Simulation summary

Ba₂SrBi₂ [Ibam]
functional: r2SCAN+SOC
energy separation of the spin-split valence bands: 0.00 meV
k-linear spin-splitting coefficient of the valence band: 0.00 eV Å
conduction-band spin splitting Δc: 0.00 meV
conduction-band spin-splitting coefficient α: 0.00 eV Å

ordered Cs₀.₂₅Li₀.₇₅Cl [Cmcm]
functional: r2SCAN+SOC
energy separation of the spin-split valence bands: 0.00 meV
k-linear spin-splitting coefficient of the valence band: 0.00 eV Å
conduction-band spin splitting Δc: 0.00 meV
conduction-band spin-splitting coefficient α: 0.00 eV Å

Tl₅AtF₈ [I4̄]
functional: r2SCAN+SOC
energy separation of the spin-split valence bands: 3 meV
k-linear spin-splitting coefficient of the valence band: 0.06 eV Å
conduction-band spin splitting Δc: 160 meV

BaMgH3F [Cmcm]
functional: r2SCAN+SOC
energy separation of the spin-split valence bands: 0.00 meV
k-linear spin-splitting coefficient of the valence band: 0.00 eV Å
conduction-band spin splitting Δc: 0.00 meV
conduction-band spin-splitting coefficient α: 0.00 eV Å

C36H26Cl2N2O8 [P-1]
functional: r2SCAN+SOC
energy separation of the spin-split valence bands: 0.00 meV
k-linear spin-splitting coefficient of the valence band: 0.00 eV Å
conduction-band spin splitting Δc: 0.00 meV
conduction-band spin-splitting coefficient α: 0.00 eV Å

K₂TiP₂ [Ibam]
functional: r2SCAN+SOC
energy separation of the spin-split valence bands: 0.00 meV
k-linear spin-splitting coefficient of the valence band: 0.00 eV Å
conduction-band spin splitting Δc: 0.00 meV
conduction-band spin-splitting coefficient α: 0.00 eV Å

Na₂ScBr₅ [Cmcm]
functional: r2SCAN+SOC
energy separation of the spin-split valence bands: 0.00 meV
k-linear spin-splitting coefficient of the valence band: 0.00 eV Å
conduction-band spin splitting Δc: 0.00 meV
conduction-band spin-splitting coefficient α: 0.00 eV Å

burnt lime [Pm3̄m]
functional: r2SCAN+SOC
energy separation of the spin-split valence bands: 0.00 meV
k-linear spin-splitting coefficient of the valence band: 0.00 eV Å
conduction-band spin splitting Δc: 0.00 meV
conduction-band spin-splitting coefficient α: 0.00 eV Å

ScNbRh2Bi2 [Pmn21]
functional: r2SCAN+SOC
energy separation of the spin-split valence bands: 14 meV
k-linear spin-splitting coefficient of the valence band: 0.49 eV Å
conduction-band spin splitting Δc: 60 meV
conduction-band spin-splitting coefficient α: 0.70 eV Å

FrH2AsO4 [Fdd2]
functional: r2SCAN+SOC
energy separation of the spin-split valence bands: 7 meV
k-linear spin-splitting coefficient of the valence band: 0.08 eV Å
conduction-band spin splitting Δc: 0.00 meV

Na₂Ge₃P₃ [C2/m]
functional: r2SCAN+SOC
energy separation of the spin-split valence bands: 0.00 meV
k-linear spin-splitting coefficient of the valence band: 0.00 eV Å
conduction-band spin splitting Δc: 0.00 meV
conduction-band spin-splitting coefficient α: 0.00 eV Å

C₉H₁₅N₉OZn [Cc]
functional: r2SCAN+SOC
energy separation of the spin-split valence bands: 0.00 meV
conduction-band spin splitting Δc: 1 meV

Th₂Ta₆O₁₉ [P6₃/mcm]
functional: r2SCAN+SOC
energy separation of the spin-split valence bands: 0.00 meV
k-linear spin-splitting coefficient of the valence band: 0.00 eV Å
conduction-band spin splitting Δc: 0.00 meV
conduction-band spin-splitting coefficient α: 0.00 eV Å

CsLiSeO₃·2H₂O [Cm]
functional: r2SCAN+SOC
energy separation of the spin-split valence bands: 0.00 meV
conduction-band spin splitting Δc: 1 meV
conduction-band spin-splitting coefficient α: 0.09 eV Å

C12H19Cl2N3OPd [P-1]
functional: r2SCAN+SOC
energy separation of the spin-split valence bands: 0.00 meV
k-linear spin-splitting coefficient of the valence band: 0.00 eV Å
conduction-band spin splitting Δc: 0.00 meV
conduction-band spin-splitting coefficient α: 0.00 eV Å

K₂BaCd₂O₄ [C2/m]
functional: r2SCAN+SOC
energy separation of the spin-split valence bands: 0.00 meV
k-linear spin-splitting coefficient of the valence band: 0.00 eV Å
conduction-band spin splitting Δc: 0.00 meV
conduction-band spin-splitting coefficient α: 0.00 eV Å

C4H4N2O2 [Pbca]
functional: r2SCAN+SOC
energy separation of the spin-split valence bands: 0.00 meV
k-linear spin-splitting coefficient of the valence band: 0.00 eV Å
conduction-band spin splitting Δc: 0.00 meV
conduction-band spin-splitting coefficient α: 0.00 eV Å

Hg₃ZrSe₂Br₆ [P2₁/c]
functional: r2SCAN+SOC
energy separation of the spin-split valence bands: 0.00 meV
k-linear spin-splitting coefficient of the valence band: 0.00 eV Å
conduction-band spin splitting Δc: 0.00 meV
conduction-band spin-splitting coefficient α: 0.00 eV Å

K₂MgB₄N₄H₂₀ [I4₁/a]
functional: r2SCAN+SOC
energy separation of the spin-split valence bands: 0.00 meV
k-linear spin-splitting coefficient of the valence band: 0.00 eV Å
conduction-band spin splitting Δc: 0.00 meV
conduction-band spin-splitting coefficient α: 0.00 eV Å

C10H13BiCl2O2 [P-1]
functional: r2SCAN+SOC
energy separation of the spin-split valence bands: 0.00 meV
k-linear spin-splitting coefficient of the valence band: 0.00 eV Å
conduction-band spin splitting Δc: 0.00 meV
conduction-band spin-splitting coefficient α: 0.00 eV Å

C₁₈H₂₀N₄O₈ [P1̄]
functional: r2SCAN+SOC
energy separation of the spin-split valence bands: 0.00 meV
k-linear spin-splitting coefficient of the valence band: 0.00 eV Å
conduction-band spin splitting Δc: 0.00 meV
conduction-band spin-splitting coefficient α: 0.00 eV Å

Cs₂CdH₂Br₆ [C2/m]
functional: r2SCAN+SOC
energy separation of the spin-split valence bands: 0.00 meV
k-linear spin-splitting coefficient of the valence band: 0.00 eV Å
conduction-band spin splitting Δc: 0.00 meV
conduction-band spin-splitting coefficient α: 0.00 eV Å

Rb₃Y₂InO₆ [C2/m]
functional: r2SCAN+SOC
energy separation of the spin-split valence bands: 0.00 meV
k-linear spin-splitting coefficient of the valence band: 0.00 eV Å
conduction-band spin splitting Δc: 0.00 meV
conduction-band spin-splitting coefficient α: 0.00 eV Å

Sr₃Al₂WO₉ [P3̄m1]
functional: r2SCAN+SOC
energy separation of the spin-split valence bands: 0.00 meV
k-linear spin-splitting coefficient of the valence band: 0.00 eV Å
spin-orbit split-off energy of the conduction band: 0.44 eV
conduction-band spin splitting Δc: 0.00 meV
conduction-band spin-splitting coefficient α: 0.00 eV Å